Computed values

amorphous gallium-zinc oxide (2:1 Ga:Zn), Zn atom (bonded to 4 O; 2.70 Å from the defect) at an O vacancy holding two H (charge 0; as two H on metals; the missing O was bonded to 3 Ga; nearest metals Ga at 1.6 Å, Ga at 2.2 Å, Ga at 3.1 Å, Zn at 3.2 Å and Ga at 3.3 Å) by HSE06 on r2SCAN geometries (remark: such values missed their lab check; a learned potential made the glass) => zinc-67 quadrupolar coupling C_Q 17.1 MHz
melt-quenched amorphous InGaZnO4 (quench rate 270 K/ps), O atom (bonded to 2 Ga and 1 Zn; 2.80 Å from the defect) at an O vacancy (charge 0; the missing O was bonded to 1 In, 1 Ga and 2 Zn; nearest metals Zn at 1.8 Å, Ga at 1.9 Å, In at 2.0 Å, Zn at 2.5 Å and Zn at 3.7 Å) by r2SCAN (remark: such values missed their lab check; a learned potential made the glass) => ¹⁷O C_Q 5.24 MHz, EFG asymmetry parameter η 0.20